* Ta<sub>5</sub>Nb<sub>2</sub> (I4/mmm, no. 139), (001) biaxial strain, ε = -1.5%: PET-OMAD-S (machine-learned potential) energy relative to the unstrained cell 2.987 meV/atom, mean in-plane stress, positive in tension -1.993 GPa
* GaAl<sub>4</sub>N<sub>2</sub>P<sub>3</sub> (I-4m2, no. 119), under uniaxial strain of -0.5% in the [001] direction: DFT (r2SCAN) energy relative to the unstrained cell 0.124 meV/atom, uniaxial stress, positive in tension -0.459 GPa
* BaCuBiS3 (P21/m), -0.75% uniaxial strain along [010]: DFT (r2SCAN) energy relative to the unstrained cell 0.419 meV/atom, uniaxial stress, positive in tension -0.651 GPa
* Sc<sub>2</sub>SeTe<sub>2</sub> (R-3m, no. 166), (0001) biaxial strain, ε = +0.8%: r2SCAN+rVV10 energy relative to the unstrained cell 1.108 meV/atom, mean in-plane stress, positive in tension 0.798 GPa
* Pb<sub>4</sub>CdS<sub>3</sub>Se<sub>2</sub> (I4/mmm, no. 139), under uniaxial strain of -1.2% in the [001] direction: PET-OMat-S (machine-learned potential) energy relative to the unstrained cell 1.278 meV/atom, uniaxial stress, positive in tension -1.277 GPa
* Fe<sub>9</sub>Ge (C2/m, no. 12), under uniaxial strain of +1.6% in the [001] direction: MACE-MPA-0 (machine-learned potential) energy relative to the unstrained cell 2.968 meV/atom, uniaxial stress, positive in tension 4.890 GPa
* ordered Zr<sub>0.5</sub>Ti<sub>0.5</sub>O<sub>2</sub> (Pmmm, no. 47), uniaxially strained by +2.4% along [010], zero transverse strain: rigid-ion Morse (force field) energy relative to the unstrained cell 9.628 meV/atom, uniaxial stress, positive in tension 10.50 GPa
* Mn<sub>2</sub>Ga<sub>5</sub> (P4/mbm, no. 127), (110) biaxial strain, ε = +3.6%: DFT-PBEsol (remark: doubtful) energy relative to the unstrained cell 27.34 meV/atom
* SrGaSiH (P3m1, no. 156), (10-10) biaxial strain, ε = -2.4%: rev-vdW-DF2 energy relative to the unstrained cell 8.085 meV/atom, mean in-plane stress, positive in tension -2.970 GPa
* InB3P3As (Cm), -0.5% biaxial strain in the (001) plane: PET-OMat-S (machine-learned potential) energy relative to the unstrained cell 0.468 meV/atom, mean in-plane stress, positive in tension -0.975 GPa
* Ga<sub>3</sub>PAsSb (P3m1, no. 156), under uniaxial strain of +1% in the [0001] direction: DFT (r2SCAN) energy relative to the unstrained cell 0.957 meV/atom, uniaxial stress, positive in tension 1.334 GPa
* ScTaO<sub>4</sub> (P2<sub>1</sub>, no. 4), +3% [100]/[010] shear strain: CHGNet 0.3.0 (machine-learned potential) energy relative to the unstrained cell 2.960 meV/atom, shear stress 2.771 GPa
* rhombohedral LaFeO<sub>3</sub>, under uniaxial strain of -2% in the [11-20] direction: SevenNet-0 (machine-learned potential) (remark: doubtful) energy relative to the unstrained cell 1.508 meV/atom, uniaxial stress, positive in tension -3.584 GPa
* Ba<sub>3</sub>Y<sub>4</sub>O<sub>9</sub> (R3, no. 146), (10-10) biaxial strain, ε = +1%: PET-OMAD-S (machine-learned potential) energy relative to the unstrained cell 1.927 meV/atom, mean in-plane stress, positive in tension 1.841 GPa
* ordered In<sub>0.8</sub>Ga<sub>0.2</sub>Sb (I-4, no. 82), +6.75% [001]/[100] shear strain: DFT (r2SCAN) energy relative to the unstrained cell 14.73 meV/atom, shear stress 2.090 GPa
* InAl3P3Sb (Pmm2), -1% uniaxial strain along [001]: MACE-MPA-0 (machine-learned potential) energy relative to the unstrained cell 0.462 meV/atom, uniaxial stress, positive in tension -0.594 GPa
* Ga<sub>5</sub>N<sub>2</sub>P<sub>2</sub>As (Imm2, no. 44), under uniaxial strain of -2% in the [010] direction: DFT-PBEsol energy relative to the unstrained cell 3.500 meV/atom, uniaxial stress, positive in tension -3.380 GPa
* Ca2TiSnPN3 (Pm), +2.4% biaxial strain in the (001) plane, other dimensions held: DFT (r2SCAN) energy relative to the unstrained cell 13.01 meV/atom, mean in-plane stress, positive in tension 5.679 GPa
* Li3PO4 (Pnma), +3% biaxial strain in the (010) plane: r2SCAN+D3(BJ)-ATM energy relative to the unstrained cell 6.514 meV/atom, mean in-plane stress, positive in tension 3.603 GPa
* BaRh<sub>3</sub>Zn<sub>2</sub> (P6/mmm, no. 191), (0001) in-plane biaxial strain of -3.6%, no out-of-plane cell relaxation: DFT (LDA) energy relative to the unstrained cell 48.02 meV/atom, mean in-plane stress, positive in tension -13.51 GPa
* Mg<sub>5</sub>Zr<sub>4</sub> (I4/mmm, no. 139), (110) biaxial strain, ε = -2%: MACE-MPA-0 (machine-learned potential) energy relative to the unstrained cell 4.775 meV/atom, mean in-plane stress, positive in tension -1.766 GPa
* RhCo7 (P-6m2), -1.2% biaxial strain in the (11-20) plane: PET-OMat-S (machine-learned potential) energy relative to the unstrained cell 3.170 meV/atom, mean in-plane stress, positive in tension -3.660 GPa
* Mo<sub>6</sub>Al<sub>7</sub> (R-3m, no. 166), uniaxially strained by +2% along [0001], zero transverse strain: PET-OMAD-S (machine-learned potential) energy relative to the unstrained cell 6.021 meV/atom, uniaxial stress, positive in tension 6.471 GPa
* TiCu<sub>2</sub>Al (P6<sub>3</sub>/mmc, no. 194), (0001) biaxial strain, ε = -0.75%: EAM (force field) energy relative to the unstrained cell 0.852 meV/atom, mean in-plane stress, positive in tension -1.232 GPa
* Ba<sub>2</sub>IrO<sub>4</sub> (I4/mmm, no. 139), (001) biaxial strain, ε = -1%: PET-OMat-S (machine-learned potential) energy relative to the unstrained cell 2.454 meV/atom, mean in-plane stress, positive in tension -2.579 GPa
* ordered Mg<sub>0.5</sub>Zn<sub>0.5</sub>S<sub>0.5</sub>Se<sub>0.5</sub> (R3m, no. 160), (10-10) biaxial strain, ε = -2%: AM05 energy relative to the unstrained cell 5.362 meV/atom, mean in-plane stress, positive in tension -1.879 GPa
* YSc<sub>4</sub>Ir<sub>5</sub> (P4/mmm, no. 123), (001) in-plane biaxial strain of +2.4%, no out-of-plane cell relaxation: DFT-PBEsol (remark: doubtful: the k-mesh, or the interpolation on it, may be too coarse) energy relative to the unstrained cell 22.30 meV/atom, mean in-plane stress, positive in tension 8.483 GPa
* TaNiGa (Cmcm, no. 63), (010) biaxial strain, ε = -3%: DFT (r2SCAN) (remark: doubtful) energy relative to the unstrained cell 16.74 meV/atom
* stannite-type Cu<sub>2</sub>CdSnS<sub>4</sub>, under uniaxial strain of -1% in the [100] direction: DFT-PBEsol energy relative to the unstrained cell 0.286 meV/atom, uniaxial stress, positive in tension -0.393 GPa
* ordered In<sub>0.6</sub>Al<sub>0.4</sub>P<sub>0.6</sub>Sb<sub>0.4</sub> (Imm2, no. 44), under uniaxial strain of +1% in the [100] direction: MACE-MPA-0 (machine-learned potential) energy relative to the unstrained cell 0.613 meV/atom, uniaxial stress, positive in tension 0.714 GPa
* Hf3Zr3GaBi2 (P-62m), +3% biaxial strain in the (11-20) plane: DFT (r2SCAN) (remark: doubtful) energy relative to the unstrained cell 21.99 meV/atom
* SrAgAl3Ga3 (P4mm), -1% biaxial strain in the (100) plane: DFT-PBEsol energy relative to the unstrained cell 1.469 meV/atom, mean in-plane stress, positive in tension -1.280 GPa